DFT results

When Al in place of one Si atom in the top plane of the Si-terminated C54-TiSi2(111) surface (axes a < b < c) is calculated with rev-vdW-DF2 (remark: the clean surface is partly reconstructed), the Al height above the topmost atoms of the clean surface is 0.26 Å, the Δr(Al) relative to the lattice site is 0.28 Å, the closest aluminum–silicon contact distance is 2.52 Å, the closest aluminum–titanium contact distance is 2.69 Å, the q_Bader(Al) is 0.44 e and the maximum atomic displacement d_max in the host is 0.12 Å.
We ran rev-vdW-DF2 on Al in place of one Ti atom 0.2 Å below the TiN(100) surface and found that its Al height above the topmost atoms of the clean surface is -0.13 Å, its Δr(Al) relative to the lattice site is 0.04 Å, its closest aluminum–nitrogen contact distance is 1.98 Å, its q_Bader(Al) is 2.35 e and its maximum atomic displacement d_max in the host is 0.06 Å.
When the CoSi₂(110) slab with one Al atom substituted at the Co site 3.8 Å below its Co/Si-terminated surface is calculated with rev-vdW-DF2, the Al height above the topmost atoms of the clean surface is -3.59 Å, the Δr(Al) relative to the lattice site is 0.21 Å, the closest aluminum–silicon contact distance is 2.52 Å, the q_Bader(Al) is 1.59 e and the maximum atomic displacement d_max in the host is 0.42 Å.
We ran rev-vdW-DF2 on Al in place of one Mo atom 4.6 Å below the Mo/Si-terminated tetragonal MoSi2(110) surface and found that its Al height above the topmost atoms of the clean surface is -4.41 Å, its Δr(Al) relative to the lattice site is 0.15 Å, its closest aluminum–silicon contact distance is 2.66 Å, its closest aluminum–molybdenum contact distance is 3.07 Å, its q_Bader(Al) is 1.72 e and its maximum atomic displacement d_max in the host is 0.17 Å.
When Si-terminated Mo₃Si(110) with one Si atom in the surface plane replaced by Al is calculated with rev-vdW-DF2, the Al height above the topmost atoms of the clean surface is 0.18 Å, the Δr(Al) relative to the lattice site is 0.19 Å, the closest aluminum–molybdenum contact distance is 2.68 Å, the q_Bader(Al) is 0.61 e and the maximum atomic displacement d_max in the host is 0.05 Å.
When aluminum incorporated at one Si lattice site 1.5 Å beneath the IrSi(011) surface (Si-terminated) (axis convention b < a < c) is calculated with rev-vdW-DF2, the Al height above the topmost atoms of the clean surface is -1.63 Å, the Δr(Al) relative to the lattice site is 0.15 Å, the closest aluminum–iridium contact distance is 2.51 Å, the closest aluminum–silicon contact distance is 2.61 Å, the q_Bader(Al) is 2.01 e and the maximum atomic displacement d_max in the host is 0.18 Å.